Computed values

Within GGA-PBEsol, the (0 0 1) facet of Au2BaSiSe4 [I222] (4.1-Å-thick slab) is found to have a VBM depth below vacuum of 5.5 eV.

Within GGA-PBEsol, Ga6Al3As5TeSb3 [P3] (far pair) is found to have a defect pairing energy (negative when pairing is favourable) of -0.041 eV.

Within GGA-PBEsol, Mo substituting for Si (12-fold site) in C49 TiSi2 [Cmcm] (5% Mo) is found to have an average DOS within approximately ±0.4 eV of the Fermi level of 0.383 states/eV per atom.

Within MACE-MPA-0 (machine-learned potential), CuSrBaO3 [C2/c] is found to have a VRH shear modulus G of 46.37 GPa, an E_VRH of 118.3 GPa, a maximum phonon frequency at Γ (simulation cell) of 457.8 cm-1, a mixing energy relative to Ba2CuO3 and Sr2CuO3 in the Immm structure of 26.69 meV/atom, a Hill-averaged Poisson ratio of 0.276 and a longitudinal acoustic velocity (polycrystalline average) of 5.118 km s⁻¹.

The neutral Sn vacancy (next to 1 Ni, 4 Pd and 4 Sn) in Sn6NiPd3 [P21/c] (relative to the pure elements, supercell of 40 atoms) was studied in GGA-PBEsol, where its formation energy equals 1.5 eV.

Within GGA-PBEsol, the (10-10) facet of Cd6SSe5 [P31m] (6.4-Å-thick slab) is found to have a calculated E_g (direct) of 1.809 eV.

La substituting for Ba (14-fold site) in Ba4SrInAl5 [P-6m2] (1 in 12) was studied in GGA-PBEsol, where its average DOS within approximately ±0.4 eV of the Fermi level equals 0.658 states/eV per atom.

A Sb substitutional on As (site 2 of 2) in Ca8As5S [I-4] (sublattice concentration 1/10) was studied in GGA-PBEsol, where its average DOS within approximately ±0.4 eV of the Fermi level equals 0.440 states/eV per atom.

A slab cut parallel to the (100) plane of Ag2Au8Sc (thickness: approx. 14 Å, indexing: ordered cell) was studied in HSE (remark: doubtful), where its average DOS within approximately ±0.2 eV of the Fermi level equals 0.228 states/eV per atom.

A neutral Si antisite on the Co site in CoCu2SiO5 [C2/m] (36-site supercell) was studied in r²SCAN, where its maximum local spin moment equals 2.647 Bohr magnetons.

The (10-10) surface of Y3RuAl3Sn2 [P-62m] (18.6 Å film) was studied in r²SCAN, where its avg. NN distance r_NN equals 2.778 Å, its film thickness (nucleus to nucleus) equals 17.18 Å and its minimum nearest-neighbour distance equals 2.603 Å.

Mg2KRbSb2 [P4mm] was studied in GGA-PBEsol, where its atomic volume equals 32 Å³ per atom.